{"formula": "rhombohedral COTe", "sg": "R3m, no. 160", "case": "under uniaxial strain of +2% in the [11-20] direction", "xc": "HSE06+D3", "mean atomic volume [Å³ per atom]": 30.6}
{"formula": "tetragonal O4Pb2Ti", "sg": "I4/mmm, no. 139", "case": "in the unit cell of Ca2TiO4", "xc": "GLLB-SC", "hole effective mass m_h* harmonically averaged over directions [mₑ]": 0.455}